Simulation summary

* LiTlO [R3̄m, no. 166]: DD-r2SCANH with spin-orbit coupling smallest vertical gap relative to the band gap Eg, both from DD-r2SCANH 0.11 eV
* Ac₂O₂Te [Amm2, no. 38]: DD-r2SCANH with spin-orbit coupling smallest vertical gap relative to the band gap Eg, both from DD-r2SCANH 0.17 eV
* Sr2(NO3)(OH)3 [P-62m]: DD-r2SCANH with spin-orbit coupling smallest vertical gap relative to the band gap Eg, both from DD-r2SCANH 0.53 eV
* CsBr₂Cl (cesium dibromochloride) [Pnma, no. 62]: DD-r2SCANH with spin-orbit coupling smallest vertical gap relative to the band gap Eg, both from DD-r2SCANH 0.04 eV
* PbLuInS₄ [Pnma, no. 62]: DD-r2SCANH with spin-orbit coupling smallest vertical gap relative to the band gap Eg, both from DD-r2SCANH 0.61 eV
* NaIrS₂ [Fd3̄m, no. 227]: DD-r2SCANH with spin-orbit coupling smallest vertical gap relative to the band gap Eg, both from DD-r2SCANH 0.01 eV
* Cs₂MgH₄ [I4/mmm, no. 139]: DD-r2SCANH with spin-orbit coupling smallest vertical gap relative to the band gap Eg, both from DD-r2SCANH 0.17 eV
* CaGa₂SiO₆ [P1̄, no. 2]: DD-r2SCANH with spin-orbit coupling smallest vertical gap relative to the band gap Eg, both from DD-r2SCANH 0.13 eV
* Sr₃Sc₂O₅I₂ [Cmcm, no. 63]: DD-r2SCANH with spin-orbit coupling smallest vertical gap relative to the band gap Eg, both from DD-r2SCANH 0.00 eV
* YAl₂SbS₆ [Pm, no. 6]: DD-r2SCANH with spin-orbit coupling smallest vertical gap relative to the band gap Eg, both from DD-r2SCANH 0.38 eV
* BaCeAg₂O₄ [C2/m, no. 12]: DD-r2SCANH with spin-orbit coupling smallest vertical gap relative to the band gap Eg, both from DD-r2SCANH 0.09 eV
* Cd(OH)Br [R3m]: DD-r2SCANH with spin-orbit coupling smallest vertical gap relative to the band gap Eg, both from DD-r2SCANH 0.00 eV
* Zn2Te3O8 [C2/c]: DD-r2SCANH with spin-orbit coupling smallest vertical gap relative to the band gap Eg, both from DD-r2SCANH 0.08 eV
* PbBeGeO4 [I-4]: DD-r2SCANH with spin-orbit coupling smallest vertical gap relative to the band gap Eg, both from DD-r2SCANH 0.21 eV
* CaSn(BO₃)₂ [R3̄, no. 148]: DD-r2SCANH with spin-orbit coupling smallest vertical gap relative to the band gap Eg, both from DD-r2SCANH 0.37 eV
* Ba2PbWO6 [R-3]: DD-r2SCANH with spin-orbit coupling smallest vertical gap relative to the band gap Eg, both from DD-r2SCANH 0.01 eV
* orthorhombic thallium(I) fluoride [Pbcm, no. 57]: DD-r2SCANH with spin-orbit coupling smallest vertical gap relative to the band gap Eg, both from DD-r2SCANH 0.29 eV
* K2BrCl5 [P21/c]: DD-r2SCANH with spin-orbit coupling smallest vertical gap relative to the band gap Eg, both from DD-r2SCANH 0.07 eV
* LiC2O2 [C2/m]: DD-r2SCANH smallest vertical gap relative to the band gap Eg, both from DD-r2SCANH 0.61 eV
* NaZnF₃ (sodium zinc fluoride) [R3c, no. 161]: DD-r2SCANH with spin-orbit coupling smallest vertical gap relative to the band gap Eg, both from DD-r2SCANH 0.00 eV
* CaMgSi₂P₄ [I4̄, no. 82]: DD-r2SCANH smallest vertical gap relative to the band gap Eg, both from DD-r2SCANH 0.07 eV
* Tl₄SeCl₂ [I4̄2d, no. 122]: DD-r2SCANH with spin-orbit coupling smallest vertical gap relative to the band gap Eg, both from DD-r2SCANH 0.18 eV
* Cs₂PtP₂ [Cmcm, no. 63]: DD-r2SCANH with spin-orbit coupling smallest vertical gap relative to the band gap Eg, both from DD-r2SCANH 0.19 eV
* NaBBr₄ [Cmcm, no. 63]: DD-r2SCANH with spin-orbit coupling smallest vertical gap relative to the band gap Eg, both from DD-r2SCANH 0.10 eV
* LuYB₂O₆ [P1̄, no. 2]: DD-r2SCANH with spin-orbit coupling smallest vertical gap relative to the band gap Eg, both from DD-r2SCANH 0.04 eV
* NaSbP₂S₆ [P2₁, no. 4]: DD-r2SCANH with spin-orbit coupling smallest vertical gap relative to the band gap Eg, both from DD-r2SCANH 0.11 eV
* CsInO₂ [Pna2₁, no. 33]: DD-r2SCANH with spin-orbit coupling smallest vertical gap relative to the band gap Eg, both from DD-r2SCANH 0.00 eV
* Ba₂Pb₂Al₂O₇ [P3̄m1, no. 164]: DD-r2SCANH with spin-orbit coupling smallest vertical gap relative to the band gap Eg, both from DD-r2SCANH 0.39 eV
* tetragonal CsAgCl₂: DD-r2SCANH with spin-orbit coupling smallest vertical gap relative to the band gap Eg, both from DD-r2SCANH 0.37 eV
* RbAg₂PO₄ [I4̄2m, no. 121]: DD-r2SCANH with spin-orbit coupling smallest vertical gap relative to the band gap Eg, both from DD-r2SCANH 0.98 eV
* Ca₄ICl₃F₄ [P4mm, no. 99]: DD-r2SCANH with spin-orbit coupling smallest vertical gap relative to the band gap Eg, both from DD-r2SCANH 0.04 eV
* PbTiO₃ (PTO) [Amm2, no. 38]: DD-r2SCANH with spin-orbit coupling smallest vertical gap relative to the band gap Eg, both from DD-r2SCANH 0.32 eV